With r2SCAN+rVV10, we obtain for Mn3Re2Cl14 (space group C2) a D$_{calc}$ of 3.98 g/cm^3, a decomposition energy (negative if stable) of 7 meV per atom and a cohesion energy of 3.61 eV atom⁻¹.
With r2SCAN meta-GGA, we obtain for Mg$_{3}$Ag$_{2}$H$_{2}$ (space group I4/mmm) a calculated bandgap of 0.00 eV.